Simulation summary

1. SrZn₂ (No. 191), (101̄1) surface, 14.2 Å film: HSE06 calculated electronic band gap 0.00 eV
2. Cr3Pd2 (I4/mmm), (110) surface, 3.9 Å film: HSE06 calculated electronic band gap 0.00 eV
3. MgPtIn (No. 107), (100) surface, 15.6 Å film: LDA calculated electronic band gap 0.00 eV
4. Cd₂TiO₄ (No. 95): mBJ calculated electronic band gap 3.68 eV